Ba2AuSb (Amm2) by WC → electronic density of states near the Fermi level (within about 0.2 eV) 0.342 states/eV per atom, average electron speed at the Fermi level 2.344 10⁵ m/s
B2AsP (P3m1), 3 + 3 superlattice by PET-OMat-S (machine-learned potential) → mean atomic volume 12.9 Å3/atom
GaRhF6 (R-3) by WC → formation energy -1.99 eV/atom
vanadium disulfide (VS2) (R-3m), +1.6% biaxial strain in the (0001) plane by r²SCAN+D3(BJ) → cell parameter a 3.220 Å, lattice parameter c 17.73 Å, density ρ 3.601 g cm⁻³, average nearest-neighbor distance 2.349 Å, distance from vanadium to the closest atom in its first coordination shell 2.349 Å, distance from V to its farthest first-shell neighbor 2.349 Å